Calculated properties

Cu3Al in Pmmn, No. 59, (121)-oriented surface / r2SCAN / surface formation energy 1.62 J m⁻²
RbCuSe in P6_3/mmc, No. 194, (11-21)-oriented surface / r2SCAN+rVV10 / surface formation energy 0.44 J m⁻²
ReRuOsB6 in Ama2, No. 40, (001)-oriented surface / r2SCAN / surface formation energy 3.04 J m⁻²
HgCl2 in Pnnm, (012) surface / r2SCAN / surface formation energy 0.07 J m⁻²
TaNb6Al in Pmm2, No. 25, (100)-oriented surface / r2SCAN / surface formation energy 2.39 J m⁻²
Ta5W2Mo2B2 in Cmmm, No. 65, (170)-oriented surface / r2SCAN / surface formation energy 3.37 J m⁻²
NbO2 in P2_1/c, No. 14, (001)-oriented surface / r2SCAN+rVV10 / surface formation energy 1.32 J m⁻²
HgGaAlSiAs4 in P222, No. 16, (101)-oriented surface / r2SCAN / surface formation energy 0.62 J m⁻²